Calculated properties

Within rev-vdW-DF2, Mo(PhEt)2 adsorbed on Mo(321) precovered with 0.6 PhEt per nm² (1.67 nm² cell, PhEt: ethylbenzene) (remark: an adsorbate's ring lies on the surface, and has nearly left its metal) is found to have a d_min(Mo_ads-Mo_surf) of 2.61 angstrom, a minimum bond length from adsorbed-species carbon to surface molybdenum of 2.19 angstrom, a minimum bond length from adsorbed-species hydrogen to surface molybdenum of 2.13 angstrom, a length of the longest C-C bond within the adsorbed species of 1.54 angstrom and a maximum Mo–C bond distance in the adsorbate of 2.69 angstrom.